Calculated properties

Formula; Symmetry; System; Functional; E_surf [J m-2]
NiCu; C2/m; (100) surface, 8.1 Å film; PET-OMat-S (machine-learned potential); 1.76